Computed values

compound & space group & theory & bulk modulus B_0 [GPa] \\
\hline
Cd3PCl3 & Pm & PET-OMat-S (machine-learned potential) & 18 \\
tetragonal Co₂PtNi₅ & No. 139 & EAM (force field) & 195 \\
rhombohedral AlSc₂Bi₂N₅ & No. 160 & PET-OMat-S (machine-learned potential) & 147 \\
orthorhombic Pb₄MgSe₅ & No. 71 & DFT-PBEsol & 55 \\
Pb8S3Se4Te & R3m & DFT-PBEsol & 55 \\
tetragonal IrNbTa₂ & No. 131 & DFT-PBEsol & 255 \\
Ca2Ag5AuGa4 & Immm & PET-MAD-S 1.6 (machine-learned potential) & 76 \\
W2IrRh & Pmm2 & DFT-PBEsol & 342 \\
cubic InBr & No. 225 & AFQMC & 16 \\
Mg2ZrO4 & Imma & DFT-PBEsol & 140 \\
hexagonal Mo₂PtWS₈ & No. 187 & rVV10 & 52 \\
monoclinic Ga₅P₃As₂ & No. 8 & DFT-PBEsol & 78 \\